Relaxed structures from a DFT study of atomic I adsorbed on Co/Si-terminated CoSi(100) precovered with 13.7 Si per nm²

They can include metastable forms and reference structures, such as a clean host or a free molecule. Learned potentials proposed many of the starting structures, and made any amorphous part.

A slab (Co48ISi64), relaxed in rev-vdW-DF2 with the first 48 atoms held:
113
Lattice="12.4992 0 0 -3.1248 9.3744 0 0 0 25" pbc="T T F"
Co 0 2.219 6
Co 6.25 2.219 6
Co 3.125 5.344 6
Co 9.374 5.344 6
Co 0 8.469 6
Co 6.25 8.469 6
Si 0.983 0 6.055
Si 7.232 0 6.055
Si 4.107 3.125 6.055
Si 10.357 3.125 6.055
Si 0.983 6.25 6.055
Si 7.232 6.25 6.055
Si 4.687 0.58 6.874
Si 10.937 0.58 6.874
Co 2.468 1.562 6.929
Co 8.718 1.562 6.929
Si 1.562 3.704 6.874
Si 7.812 3.704 6.874
Co -0.657 4.687 6.929
Co 5.593 4.687 6.929
Si -1.562 6.829 6.874
Si 4.687 6.829 6.874
Co 2.468 7.812 6.929
Co 8.718 7.812 6.929
Co 4.687 2.468 8.21
Co 10.937 2.468 8.21
Co 1.562 5.593 8.21
Co 7.812 5.593 8.21
Co -1.562 8.718 8.21
Co 4.687 8.718 8.21
Si 0.58 1.562 8.264
Si 6.829 1.562 8.264
Si 3.704 4.687 8.264
Si 9.954 4.687 8.264
Si 0.58 7.812 8.264
Si 6.829 7.812 8.264
Co 5.344 0 9.139
Co 11.594 0 9.139
Si 3.125 0.983 9.084
Si 9.374 0.983 9.084
Co 2.219 3.125 9.139
Co 8.469 3.125 9.139
Si 0 4.107 9.084
Si 6.25 4.107 9.084
Co -0.906 6.25 9.139
Co 5.344 6.25 9.139
Si 3.125 7.232 9.084
Si 9.374 7.232 9.084
Co 0.012 2.221 10.406
Co 6.261 2.214 10.412
Co 3.119 5.334 10.431
Co 9.384 5.337 10.422
Co -0.005 8.462 10.43
Co 6.241 8.46 10.431
Si 0.984 0.014 10.508
Si 7.236 0.009 10.511
Si 4.118 3.12 10.477
Si 10.363 3.134 10.485
Si 0.978 6.242 10.486
Si 7.236 6.246 10.469
Si 4.694 0.587 11.27
Si 10.94 0.588 11.267
Si 1.557 3.688 11.298
Si 7.806 3.683 11.298
Co -0.649 4.703 11.348
Co 5.61 4.699 11.327
Si 4.68 6.845 11.302
Si -1.572 6.855 11.295
Co 2.49 7.802 11.31
Co 8.733 7.801 11.308
Co 2.453 1.574 11.364
Co 8.692 1.575 11.382
Co 4.724 2.465 12.618
Co 10.966 2.463 12.595
Co 7.837 5.513 12.62
Si 3.741 4.62 12.668
Co 1.528 5.504 12.654
Si 0.607 7.762 12.734
Si 6.836 7.764 12.734
Co -1.536 8.768 12.722
Co 4.715 8.752 12.736
Si 9.997 4.643 12.756
Si 0.602 1.607 12.862
Si 6.846 1.589 12.866
Co 2.219 9.273 13.445
Co 8.473 9.267 13.425
Si 3.237 0.911 13.457
Si 9.488 0.923 13.469
Si 6.209 4.077 13.536
Co -0.961 6.296 13.5
Co 5.273 6.265 13.536
Si 9.33 7.136 13.459
Si 3.081 7.177 13.462
Si -0.019 4.07 13.584
Co 2.283 3.1 13.688
Co 8.454 3.118 13.719
Si 2.754 5.226 14.835
Si 8.363 5.224 14.918
Si -0.859 7.912 15.139
Si 0.458 0.109 15.207
Si 5.436 7.813 15.22
Si 3.58 9.339 15.239
Si 7.382 9.267 15.516
Si 9.696 2.172 15.642
Si 3.516 2.302 15.561
Si -1.856 5.753 15.623
Si 1.12 9.322 15.556
Si 7.383 2.226 15.654
Si 1.19 2.35 15.704
Si 6.08 5.536 15.684
Si -0.871 3.587 15.784
Si 5.455 3.41 16.442
I 5.257 3.055 18.911

A slab (Co48ISi64), relaxed in rev-vdW-DF2 with the first 48 atoms held:
113
Lattice="12.4992 0 0 -3.1248 9.3744 0 0 0 25" pbc="T T F"
Co 0 2.219 6
Co 6.25 2.219 6
Co 3.125 5.344 6
Co 9.374 5.344 6
Co 0 8.469 6
Co 6.25 8.469 6
Si 0.983 0 6.055
Si 7.232 0 6.055
Si 4.107 3.125 6.055
Si 10.357 3.125 6.055
Si 0.983 6.25 6.055
Si 7.232 6.25 6.055
Si 4.687 0.58 6.874
Si 10.937 0.58 6.874
Co 2.468 1.562 6.929
Co 8.718 1.562 6.929
Si 1.562 3.704 6.874
Si 7.812 3.704 6.874
Co -0.657 4.687 6.929
Co 5.593 4.687 6.929
Si -1.562 6.829 6.874
Si 4.687 6.829 6.874
Co 2.468 7.812 6.929
Co 8.718 7.812 6.929
Co 4.687 2.468 8.21
Co 10.937 2.468 8.21
Co 1.562 5.593 8.21
Co 7.812 5.593 8.21
Co -1.562 8.718 8.21
Co 4.687 8.718 8.21
Si 0.58 1.562 8.264
Si 6.829 1.562 8.264
Si 3.704 4.687 8.264
Si 9.954 4.687 8.264
Si 0.58 7.812 8.264
Si 6.829 7.812 8.264
Co 5.344 0 9.139
Co 11.594 0 9.139
Si 3.125 0.983 9.084
Si 9.374 0.983 9.084
Co 2.219 3.125 9.139
Co 8.469 3.125 9.139
Si 0 4.107 9.084
Si 6.25 4.107 9.084
Co -0.906 6.25 9.139
Co 5.344 6.25 9.139
Si 3.125 7.232 9.084
Si 9.374 7.232 9.084
Co 0.01 2.215 10.412
Co 6.265 2.22 10.405
Co 3.126 5.336 10.434
Co 9.371 5.337 10.438
Co -0.006 8.46 10.43
Co 6.246 8.456 10.436
Si 0.988 0.011 10.5
Si 7.236 0.009 10.499
Si 4.121 3.128 10.469
Si 10.362 3.133 10.482
Si 0.981 6.245 10.484
Si 7.232 6.243 10.485
Si 4.697 0.585 11.26
Si 10.949 0.576 11.28
Co 2.455 1.579 11.35
Si 1.562 3.694 11.289
Si 7.802 3.687 11.301
Co -0.65 4.7 11.348
Si 4.684 6.842 11.296
Si -1.57 6.852 11.293
Co 2.493 7.808 11.312
Co 8.737 7.804 11.328
Co 8.689 1.58 11.351
Co 5.609 4.696 11.353
Co 4.717 2.455 12.58
Co 10.962 2.455 12.6
Co 1.526 5.503 12.646
Si 3.735 4.616 12.684
Co 7.803 5.489 12.672
Si 6.845 7.742 12.733
Si 0.606 7.764 12.732
Co 4.725 8.735 12.72
Co -1.523 8.781 12.713
Si 0.59 1.613 12.794
Si 9.995 4.635 12.751
Si 6.845 1.587 12.854
Si 3.233 0.919 13.441
Si 9.44 0.941 13.397
Co 2.213 9.286 13.445
Co -0.951 6.282 13.494
Co 5.269 6.273 13.548
Si 9.346 7.125 13.468
Si 3.071 7.186 13.464
Co 8.467 9.242 13.513
Si 6.177 4.034 13.607
Si -0.017 4.064 13.583
Co 2.269 3.088 13.675
Co 8.47 3.111 13.731
Si 2.723 5.23 14.829
Si 8.387 5.229 14.931
Si 0.728 0.11 14.997
Si 5.355 7.898 15.141
Si -0.758 7.812 15.186
Si 6.636 0 15.293
Si 7.321 9.215 15.473
Si 9.708 2.131 15.609
Si 3.494 2.283 15.587
Si -1.835 5.723 15.633
Si 1.138 9.321 15.567
Si 7.41 2.22 15.687
Si 1.195 2.35 15.699
Si -0.875 3.541 15.765
Si 6.152 5.717 15.757
Si 5.475 3.522 15.969
I 8.348 8.762 17.787

A slab (Co48ISi64), relaxed in rev-vdW-DF2 with the first 48 atoms held:
113
Lattice="12.4992 0 0 -3.1248 9.3744 0 0 0 25" pbc="T T F"
Co 0 2.219 6
Co 6.25 2.219 6
Co 3.125 5.344 6
Co 9.374 5.344 6
Co 0 8.469 6
Co 6.25 8.469 6
Si 0.983 0 6.055
Si 7.232 0 6.055
Si 4.107 3.125 6.055
Si 10.357 3.125 6.055
Si 0.983 6.25 6.055
Si 7.232 6.25 6.055
Si 4.687 0.58 6.874
Si 10.937 0.58 6.874
Co 2.468 1.562 6.929
Co 8.718 1.562 6.929
Si 1.562 3.704 6.874
Si 7.812 3.704 6.874
Co -0.657 4.687 6.929
Co 5.593 4.687 6.929
Si -1.562 6.829 6.874
Si 4.687 6.829 6.874
Co 2.468 7.812 6.929
Co 8.718 7.812 6.929
Co 4.687 2.468 8.21
Co 10.937 2.468 8.21
Co 1.562 5.593 8.21
Co 7.812 5.593 8.21
Co -1.562 8.718 8.21
Co 4.687 8.718 8.21
Si 0.58 1.562 8.264
Si 6.829 1.562 8.264
Si 3.704 4.687 8.264
Si 9.954 4.687 8.264
Si 0.58 7.812 8.264
Si 6.829 7.812 8.264
Co 5.344 0 9.139
Co 11.594 0 9.139
Si 3.125 0.983 9.084
Si 9.374 0.983 9.084
Co 2.219 3.125 9.139
Co 8.469 3.125 9.139
Si 0 4.107 9.084
Si 6.25 4.107 9.084
Co -0.906 6.25 9.139
Co 5.344 6.25 9.139
Si 3.125 7.232 9.084
Si 9.374 7.232 9.084
Co 0.012 2.23 10.408
Co 6.266 2.219 10.407
Co 3.124 5.332 10.44
Co 9.372 5.335 10.438
Co 0.002 8.455 10.426
Co 6.242 8.456 10.431
Si 0.987 0.02 10.487
Si 7.238 0.011 10.505
Si 4.119 3.124 10.473
Si 10.363 3.139 10.482
Si 0.984 6.239 10.484
Si 7.23 6.241 10.478
Si 4.692 0.579 11.262
Si 10.941 0.589 11.259
Si 1.562 3.688 11.3
Si 7.807 3.681 11.3
Si 4.684 6.843 11.299
Si -1.576 6.854 11.299
Co 2.502 7.803 11.31
Co 8.731 7.805 11.305
Co 2.447 1.573 11.359
Co 8.693 1.575 11.376
Co -0.653 4.721 11.373
Co 5.608 4.697 11.357
Co 4.717 2.444 12.582
Co 10.959 2.459 12.581
Si 3.733 4.604 12.693
Si 9.982 4.644 12.734
Co 1.519 5.493 12.664
Co 7.805 5.49 12.662
Si 0.615 7.739 12.711
Si 6.843 7.752 12.722
Co 4.72 8.742 12.734
Co -1.529 8.756 12.676
Si 0.596 1.595 12.844
Si 6.85 1.586 12.849
Co 2.22 9.274 13.439
Co 8.476 9.271 13.427
Si 3.232 0.907 13.454
Si 9.486 0.914 13.455
Co 5.285 6.271 13.549
Si 3.084 7.168 13.463
Si 9.319 7.15 13.459
Si -0.02 4.043 13.587
Si 6.181 4.029 13.589
Co -0.988 6.322 13.579
Co 2.261 3.075 13.693
Co 8.481 3.101 13.72
Si 2.7 5.223 14.842
Si 8.337 5.215 14.921
Si -0.829 8.105 14.968
Si 5.422 7.881 15.154
Si 3.575 9.366 15.225
Si 0.411 0.127 15.257
Si 7.379 9.262 15.523
Si 9.705 2.146 15.635
Si 3.465 2.267 15.606
Si 10.597 5.679 15.598
Si 1.142 9.348 15.574
Si 7.413 2.219 15.68
Si 1.162 2.364 15.721
Si -0.888 3.548 15.761
Si 6.138 5.701 15.803
Si 5.453 3.505 15.912
I -1.928 6.667 17.956
